formula  space group  theory  calculated band gap [eV]
tetragonal MnNi$_{2}$V  I4/mmm  r²SCAN  0.0
monoclinic AsBa$_{4}$BrS$_{2}$  P2/m  HSE06  1.0